Simulation summary

## gallium(III) nitride, Mn incorporated on the Ga sublattice adjacent to a vacant Ga site, charge -2, spin 3/2, about Cs symmetry, nucleus: Ga with 4 N at 1.94 to 1.95 Å, 3.2 Å from the atom with the most spin, mean of 2 alike, the lower in isotropic coupling's size of 2 such
HSE06 hybrid DFT results
remark: may be spin-contaminated
⁶⁹Ga nuclear quadrupole coupling eQV_zz/h: -1.77 MHz
asymmetry of the EFG tensor: 0.88
spin density integrated over the atom's Voronoi cell: 0.008 electrons
integrated s spin density inside the atomic PAW sphere: 0.002 electrons
p contribution to the site's PAW-sphere spin magnetisation: 0.004 electrons
atomic d spin population ρd (PAW sphere): 0.002 electrons

## beta-gallium(III) oxide (C2/m, #12), Be incorporated on the Ga sublattice adjacent to Mg incorporated on the Ga sublattice, charge -1, spin 1/2, on the Ga site with 4 O at a mean 1.84 Å and the Ga site with 6 O at a mean 2.00 Å, about C1 symmetry, nucleus: Ga with 4 O at 1.83 to 1.86 Å, 3.36 Å from the atom with the most spin
HSE06 hybrid DFT results
⁶⁹Ga nuclear quadrupole coupling eQV_zz/h: -17.3 MHz
asymmetry of the EFG tensor: 0.85
spin density integrated over the atom's Voronoi cell: -0.001 electrons
integrated s spin density inside the atomic PAW sphere: -0.001 electrons
p contribution to the site's PAW-sphere spin magnetisation: -0.001 electrons

## 4H-silicon carbide, Ga incorporated on the Si sublattice adjacent to Ti incorporated on the Si sublattice, 4H polytype, charge 0, spin 1/2, on the hexagonal site of Si and the quasi-cubic site of Si, about Cs symmetry, nucleus: Ga with 4 C at 1.98 to 2.05 Å, part of the defect, 2.02 Å from the atom with the most spin
DD-PBE0 on HSE06 geometries results
remark: probably depends on the cell's size
⁶⁹Ga nuclear quadrupole coupling eQV_zz/h: 21.3 MHz
spin density integrated over the atom's Voronoi cell: 0.026 electrons

## tetragonal germania, Ga incorporated on the Ge sublattice adjacent to Si incorporated on the Ge sublattice, charge +1, spin 1, about Cs symmetry, nucleus: Ga with 6 O at 1.87 to 2.10 Å, part of the defect, 2.1 Å from the atom with the most spin
DD-PBE0 on HSE06 geometries results
⁶⁹Ga nuclear quadrupole coupling eQV_zz/h: 26.6 MHz
spin density integrated over the atom's Voronoi cell: -0.011 electrons